Crystal	Space group	Functional	Remark	Result
GeSn₂Se₆	C2/m	r2SCAN+D3(BJ)	without LO-TO splitting	maximum zone-center phonon frequency (no LO-TO splitting) 267 1/cm
Rb2HfIBr5	I4mm	PET-OMAD-S (machine-learned potential)	-	formation enthalpy -1.69 eV atom⁻¹